First-principles data

* Y6ZnHg3In2 [I4mm]: PBEsol electronic DOS in a window of about ±0.4 eV centered on the Fermi energy 0.810 states/eV per atom, shear modulus (VRH average) 25.53 GPa, Hill-averaged Young's modulus 68.30 GPa, frequency of the highest optical mode at Γ in the computed cell 174.3 cm^-1, formation energy referenced to the P4/mmm phases of Y3Zn2In and Y3Hg2In 5.472 meV atom⁻¹, isotropic Poisson ratio (VRH) 0.338
* HfAuAgZn [Imm2]: optPBE-vdW electronic DOS in a window of about ±0.4 eV centered on the Fermi energy 0.413 states/eV per atom
* Zr3Ir6FeCo2 [C2/m, no. 12]: PBEsol (remark: not the ground state) electronic DOS in a window of about ±0.4 eV centered on the Fermi energy 0.968 states/eV per atom, near-EF spin polarization -13.86 %, shear modulus (VRH average) 133.6 GPa, Hill-averaged Young's modulus 341.1 GPa, frequency of the highest optical mode at Γ in the computed cell 251.2 cm^-1, largest single-site spin moment (m_max) 2.018 μ_B
* AgNi2Si [I4/mcm, no. 140]: r²SCAN electronic DOS in a window of about ±0.4 eV centered on the Fermi energy 0.459 states/eV per atom
* TiAg [P-3m1, no. 164], superlattice with a 2 + 2 repeat: HSE06 electronic DOS in a window of about ±0.4 eV centered on the Fermi energy 0.569 states/eV per atom
* Ta4Nb4CoRu [Cmmm, no. 65]: vdW-DF-C09 electronic DOS in a window of about ±0.4 eV centered on the Fermi energy 0.785 states/eV per atom, near-EF spin polarization -0.49 %, largest single-site spin moment (m_max) 0.362 μ_B
* La3Bi6SbAs2 [C2/m, no. 12], -1% (010) biaxial strain: MVS electronic DOS in a window of about ±0.4 eV centered on the Fermi energy 0.526 states/eV per atom
* ScCoAgZn [Imm2, no. 44]: HSE12s electronic DOS in a window of about ±0.4 eV centered on the Fermi energy 0.428 states/eV per atom, near-EF spin polarization 4.85 %, largest single-site spin moment (m_max) 1.972 μ_B
* NiS [Fm-3m, no. 225]: r²SCAN electronic DOS in a window of about ±0.4 eV centered on the Fermi energy 0.651 states/eV per atom, frequency of the highest optical mode at Γ in the computed cell 298.0 cm^-1
* rocksalt TaC: TPSS electronic DOS in a window of about ±0.4 eV centered on the Fermi energy 0.313 states/eV per atom
* VReP2 [P-3m1]: r²SCAN electronic DOS in a window of about ±0.4 eV centered on the Fermi energy 0.480 states/eV per atom, frequency of the highest optical mode at Γ in the computed cell 458.5 cm^-1
* PbO2 [Pnma]: optB88-vdW electronic DOS in a window of about ±0.4 eV centered on the Fermi energy 0.560 states/eV per atom